Calculated properties

[HSE06] tetragonal ordered Cd0.25Zn0.75SiAs2 (P-4): magnetic moment per atom = 0.00 μB per atom
[r²SCAN] monoclinic Nb2Rh2B3 (Pc): calculated density = 8.86 g cm⁻³, energy above the lowest-energy combination of other phases = 36 meV atom⁻¹, atomization energy per atom = 6.70 eV/atom, density of states at the Fermi level = 0.40 per eV per atom